Calculated properties

compound, symmetry, system, method, mass-weighted structural difference ΔQ = (Σ mi ΔR_i²)^½ between charge states -2 and -3 [amu^½ Å], maximum atomic displacement between charge states -2 and -3 [Å]
monoclinic HfO2, P21/c, "(Ba_{Hf}–v_{O}) defect complex, on O bonded to 3 Hf at 2.08 Å on average, magnetization 0 μB per cell at charge -2 and 1 μB per cell at charge -3", HSE06 hybrid DFT, 2.14, 0.11